First-principles data

[ωB97M-V//r2SCAN+rVV10] a-Si3N4 slab terminated by NH2 (4.3 nm⁻²) and NH (4.3 nm⁻²), reaction [C2H3O2]* + Mo(CO)6 → [C2H3O2]Mo(CO)5* + CO at a full inhibitor layer of acetic acid (bound by AcOH + NH2* → C2H3O2* + NH3; 4.3 per nm²), less one molecule per cell,, 1.16 nm² cell (remark: not checked against measurements; its edge-sharing tetrahedra may be unusually reactive; one patch of a glass that a learned potential made; the slab has a lower form): TS energy relative to separated reactants = 0.56 eV, activation energy Ea referenced to the adsorbed state = 1.23 eV, energy of the adsorbed products relative to the separated reactants = -0.10 eV, E(separated products) − E(separated reactants) = 0.08 eV
[optB88-vdW//r2SCAN+rVV10] amorphous SiO2 surface bearing 4.1 OH groups per nm², reaction O-H* + Hf(OtBu)4 → O-Hf(OtBu)3* + tBuOH (Hf(OtBu)4 = tetrakis(tert-butoxo)hafnium) at a full inhibitor layer of acetic acid (bound by AcOH + OH* → C2H3O2* + H2O; 3.4 per nm²), less one molecule per cell,, 1.45 nm² cell (remark: not checked against measurements; an unconfirmed saddle; one patch of a glass that a learned potential made; the slab has a lower form): TS energy relative to separated reactants = -1.24 eV, activation energy Ea referenced to the adsorbed state = 0.21 eV
[optB88-vdW//r2SCAN+rVV10] amorphous Al2O3 surface bearing 7.2 OH groups per nm², reaction O-H* + Hf(NMe2)4 → O-Hf(NMe2)3* + HNMe2 (Hf(NMe2)4 = tetrakis(dimethylamido)hafnium) at a full inhibitor layer of aniline (bound by aniline + OH* → C6H6N* + H2O; 4.5 per nm²), 1.11 nm² cell (remark: not checked against measurements; from a constrained structure, not a true saddle; one patch of a glass that a learned potential made; the slab has a lower form): TS energy relative to separated reactants = 9.47 eV, activation energy Ea referenced to the adsorbed state = 10.42 eV
[r2SCAN+rVV10] bare W(110), reaction Ru(tmm)(CO)3 → C7H5O3Ru* + H* (by C-H scission; Ru(tmm)(CO)3 = tricarbonyl(trimethylenemethane)ruthenium) at a full inhibitor layer of butylphosphonic acid (bound by BuPO3H2 → PC4H10O3* + ½ H2; 5.4 per nm²), less one molecule per cell,, 1.48 nm² cell (remark: not checked against measurements; an unconfirmed saddle; the reference layer relaxed to a lower form): TS energy relative to separated reactants = 1.42 eV, activation energy Ea referenced to the adsorbed state = 1.89 eV, change in transition-state energy due to the inhibitor (inhibited − uninhibited, most favorable site on each) = 7.20 eV
[rev-vdW-DF2//r2SCAN+rVV10] Ru(0001) (clean surface), reaction [C4H9S]* + MoCl5 → Cl* + [C4H9S]MoCl4 at a full inhibitor layer of butanethiol (bound by BuSH → C4H9S* + ½ H2; 5.7 per nm²), less one molecule per cell,, 1.57 nm² cell (remark: not checked against measurements; from a constrained structure, not a true saddle; the top may be a constrained point on the way into the layer): TS energy relative to separated reactants = -1.07 eV
[ωB97M-V//r2SCAN+rVV10] amorphous HfO2 surface bearing 6.7 OH groups per nm², reaction O-H* + HfCl4 → O-HfCl3* + HCl at a full inhibitor layer of butanethiol (bound by BuSH + OH* → C4H9S* + H2O; 3.3 per nm²), 1.19 nm² cell (remark: not checked against measurements; from a constrained structure, not a true saddle; one patch of a glass that a learned potential made): TS energy relative to separated reactants = -0.87 eV, activation energy Ea referenced to the adsorbed state = 0.83 eV, change in transition-state energy due to the inhibitor (inhibited − uninhibited, most favorable site on each) = 0.73 eV
[optB88-vdW//r2SCAN+rVV10] pristine TiN(100), reaction [C4H9S]* + Ru(dmbd)(CO)3 → [C4H9S]Ru(dmbd)(CO)2* + CO (Ru(dmbd)(CO)3 = tricarbonyl(2,3-dimethylbutadiene)ruthenium) at a full inhibitor layer of butanethiol (bound by BuSH → C4H9S* + ½ H2; 5.6 per nm²), 1.78 nm² cell (remark: not checked against measurements; from a constrained structure, not a true saddle; the reference layer relaxed to a lower form): TS energy relative to separated reactants = 4.64 eV
[rev-vdW-DF2 on r2SCAN+rVV10 geometries] hydrogenated amorphous silicon carbonitride (a-SiCN:H, 39 at.% H, Si36N22C28H54 cell), reaction Si-N + H2S → Si-SH + H-N of one molecule with one Si-N bond, at one 1.73 Å bond picked as typical, with the attacked Si bonded to 2 N and 2 C, and the leaving N to 1 H and 2 Si at angles of 121° and 123° to the bond (remark: barely checked against measurements; the glass is a bond-switching model; probably about 0.2 eV too low, to judge by coupled cluster on molecules; the attacked bond doesn't fully break): saddle-point energy (isolated molecule + pristine glass taken as zero) = 1.49 eV, reaction barrier measured from the molecule's most stable state beside the bond = 1.76 eV